{"formula": "BaSrTi₂O₆ (BST50)", "sg": "I4mm, no. 107", "xc": "RPBE", "remark": "doubtful: the cell and its end members may not have kept one structure", "ΔH_mix relative to BaTiO₃ (P4mm) and SrTiO₃ (P4mm) [meV per atom]": 7.892}